First-principles data

Ca6IrCu5As6 (P-62m); HSE06; D_calc: 5.42 g/cc; E_compound − E_competing phases: 51 meV/atom
Ba4La8Fe8O29 (P2); r2SCAN+U (remark: the magnetic order is undecided); site magnetic moment (max.): 3.88 μB; magnetization: 0.04 T; energy of the lowest non-ferromagnetic order relative to the ferromagnetic state: -94 meV per magnetic atom
Sm2Ni2I (P63/mmc); a learned potential, on slabs that it relaxed and DFT didn't; average surface energy of the equilibrium crystal shape from slabs relaxed with a machine-learned potential rather than DFT: 0.76 J/m2; Wulff area fraction of the main facet family from slabs relaxed with a machine-learning potential but not with DFT: 35 %; Wulff shape flatness (MLIP-relaxed slabs, no DFT relaxation): 1.93; elongation of the equilibrium crystal shape from slabs relaxed with a machine-learned potential rather than DFT: 1; Wulff shape sphericity (MLIP-relaxed slabs, no DFT relaxation): 0.89
LuBiO2 (R-3m), neutral Bi vacancy; r2SCAN; vacancy-induced change in total magnetic moment: 0.00 μB
Sr24MnNbW6N32 (P1), gap: own, wavelength: 589, thickness: 500; r2SCAN with independent particles and r2SCANh's gap, at long wavelengths; long-wavelength refractive index (IPA): 2.28; static birefringence Δn (IPA): 0.075
Mn2Co8Ir10B (R-3m), (0001) face; PET-MAD; MLIP molecular adsorption energy of H2O (MLIP-relaxed structures): -1.00 eV
Cs8Zn8Mo12O47(O2) (P1); r2SCAN; D_calc: 4.55 g/cc; E_compound − E_competing phases: 14 meV/atom; atomization energy per atom: 4.98 eV per atom
ThS2 (P-3m1); HSE06; calculated direct gap Eg^dir: 3.95 eV; calculated band gap with SOC: 3.77 eV
Li3Pr4InMo8O32 (C2); r2SCANh; D_calc: 5.36 g/cc; E_compound − E_competing phases: 53 meV/atom
CsTi2O4F (Pna21); HSE06; average volume per atom: 16.5 Å^3/atom
Cs2Rb2PdTe2Cl2 (Cmmm), wavelength: 450, thickness: 1000, diameter: 30, bias: 2, gap: HSE06, bands: semilocal; a photodiode's simulation (drift-diffusion, with HSE06's gap and AMSET on r2SCAN's bands); photodetector bandwidth: 1.13 GHz; quantum efficiency η at λ = 450 nm: 100 %; bandwidth-efficiency product: 1.13 GHz; photodiode saturation current density: 60.4 A/cm²
MnIn4ON4 (Cmc21); r2SCAN+rVV10; shear elastic modulus: 47 GPa; Young's modulus: 126 GPa
HfTa2ZnC2 (P63/mmc), (10-10) surface; r2SCAN; E_surf: 2.18 J/m2
K5Ba3Bi4Hf4O24 (P-42m); r2SCAN; E_compound − E_competing phases: 15 meV/atom
SrNb2O6 (P-31m); r2SCAN; magnetic moment per atom: 0.00 μB/atom
V2C (P-3m1), dilute Cu solute; r2SCAN; solution energy of Cu: 2.37 eV; Cu solution enthalpy at saturation: 2.37 eV; ΔV per Cu atom: -0.1 Å^3; ΔH_sol(saturation) − ΔH_sol(elemental reference): 0.00 eV